First-principles data

DD-r2SCAN predicts that an As_N center in beta-trisilicon tetranitride (on the N site with 3 Si neighbours at a mean 1.73 Å, net spin 0 μB at charge +2 and 1 μB at charge +1) (remark: one charge is never the lowest (negative U); such values missed their lab check) has a structural relaxation energy of the q = +2 state from the atomic positions of the q = +1 state of 1.33 eV, a Huang–Rhys factor in charge state +2, starting from the geometry of charge state +1 of 30, a 1D effective phonon energy ħΩ, charge +2, +2/+1 CCD of 39 meV, a structural relaxation energy of the q = +1 state from the atomic positions of the q = +2 state of 1.97 eV, a Huang–Rhys factor in charge state +1, starting from the geometry of charge state +2 of 75 and a 1D effective phonon energy ħΩ, charge +1, +2/+1 CCD of 24 meV. ωB97M-V/SMD//B3LYP-D4 gives the aqueous cleavage of the Si-Ge bond of SiH(SiH3)2-GeH3 (a cluster model of SiGe) by water (3 further explicit waters, in pure water, direct path with no adduct) (remark: this method missed its lab check; in ωB97M-V/SMD it lies below a neighboring minimum, so is no barrier from that side) a ΔG(separated reactants → TS2) at 25 °C (H transfer) of 128.8 kJ/mol. r2SCAN+rVV10 predicts that the reaction Mg-O-H* + Hf(NMe2)4 → Mg-O-Hf(NMe2)3* + HNMe2 (next cycle's ligand exchange; following O-H* + MgCp2 → O-Mg(C5H5)* + CpH and then O-Mg(C5H5)* + H2O → O-Mg(OH)* + CpH; the grafted Mg is bonded to two O and one OH of the surface) on α-cristobalite SiO2(101) with 4.9 single silanols per nm² (1.63 nm² cell) (remark: not checked against measurements; the reference surface relaxed to a lower form) has a reaction energy with both reactants and products at infinite separation of -1.06 eV, an energy change from separated reactants to products still adsorbed on the surface of -2.32 eV and a desorption energy of the volatile product of 1.26 eV. ωB97M-V//ωB97X-D3(BJ) predicts that the gas-phase dissociative electron attachment e⁻ + GeMe3(SiMe3) → GeMe3 + SiMe3⁻ (remark: not checked against measurements) has a thermochemical threshold at 0 K of 2.36 eV.